PET-OMat-S (machine-learned potential) predicts that Cu₂CdSiS₂Se₂ (space group C2, no. 5) has a bulk modulus of 66 GPa.
EAM (force field) gives Co₅Pt₂Ni (space group R3m, no. 160) a bulk modulus of 185 GPa.